cubic O2Po in Fm-3m, cubic by DFT (r2SCAN) => enthalpy of formation -1.0 eV/atom; vs experimental value: formation enthalpy = -60 kcal/mol, or -0.867 eV/atom (298 K)
Ag8In8Te7Se8Cl in C2 by HSEsol => enthalpy of formation -0.4 eV/atom
NbSe2 in Pmmn by r2SCAN+rVV10 => enthalpy of formation -1.0 eV/atom
orthorhombic B31InN32 in Imm2, orthorhombic by HSE06+D3 => enthalpy of formation -1.2 eV/atom
trigonal Ca-Cu-In compound Ca2CuIn3 in P3m1, trigonal by DFT (r2SCAN) => enthalpy of formation -0.4 eV/atom
Ca3Al2Ge2 in Immm by DFT (r2SCAN) => enthalpy of formation -0.6 eV/atom
monoclinic CaGe2O7Zr in C2/c, monoclinic by DFT (r2SCAN) => enthalpy of formation -2.7 eV/atom
monoclinic strontium copper palladium oxide (Sr15Cu8PdO24) in C2, monoclinic by hybrid DFT (HSE06) => enthalpy of formation -2.0 eV/atom
triclinic calcium bismuth oxide (CaBi4O8) in P-1, triclinic by DFT (r2SCAN) => enthalpy of formation -1.4 eV/atom
LuBiO4 in P4212 by B3LYP => enthalpy of formation -2.1 eV/atom
half-Heusler GeInLi, spin-restricted by r2SCAN+rVV10 => enthalpy of formation -0.3 eV/atom
CaGd4O7 in P-1 by hybrid DFT (HSE06) => enthalpy of formation -3.4 eV/atom
cubic C2N4Si in Pn-3m, cubic by DFT (r2SCAN) => enthalpy of formation -0.2 eV/atom
monoclinic bismuth cadmium aluminum oxide (BiCd2AlO6) in P21/c, monoclinic by DFT (r2SCAN) => enthalpy of formation -1.6 eV/atom
monoclinic barium copper sulfide (Ba2Cu2S3) in C2/m, monoclinic by r2SCAN+rVV10 => enthalpy of formation -1.4 eV/atom
orthorhombic potassium holmium fluoride (K2HoF5) in Pnma, orthorhombic by r2SCAN+rVV10 => enthalpy of formation -3.8 eV/atom